Simulation summary

Calculations on a surface O atom (bonded to H and Si, and to Zr of the adsorbate; donating an H bond to O; 0.1 Å above the adsorbate-free surface's top heavy atom) beside the adsorbed product of the step O-Zr(NMe2)3* + O3 → O-Zr(NMe2)2(NMeCH2-OOOH)* (earlier: Zr(NMe2)4 binds at O-H and loses NMe2 as HNMe2) on (101)-oriented α-cristobalite SiO2 with a single-silanol surface concentration of 4.9 × 10¹⁴ cm⁻² (adsorbed at an areal density of 0.61/nm²) with r2SCAN on r2SCAN+rVV10 geometries (remark: the product may have lower forms) yield an O Bader charge (ground state) of -1.49 e and a Bader charge of O with the core hole (hole charge included) of -0.91 e.
Calculations on the Si–C complex (Si_Al–C_Al) in alpha-Al2O3 (charge state 0) with r2SCAN meta-GGA yield a mean QTAIM charge q(O) of 2 atoms 5.7 Å from the centre of the defect of -1.67 e.
With r2SCAN on r2SCAN+rVV10 geometries, we obtain for a surface O atom (bonded to Hf, and to Si of the adsorbate; 0.4 Å above the adsorbate-free surface's top heavy atom) beside reacted SiH(NMe2)3 (split into C4H13N2Si (on Hf and O) and C2H6N (on Hf)) on bare, unpassivated (001) surface of the monoclinic polymorph of HfO2 (adsorbed at an areal density of 0.95/nm²) (remark: the surface is metastable, as it has a lower form; other products may be lower) an O Bader charge (ground state) of -1.48 e and a Bader charge of O with the core hole (hole charge included) of -0.85 e.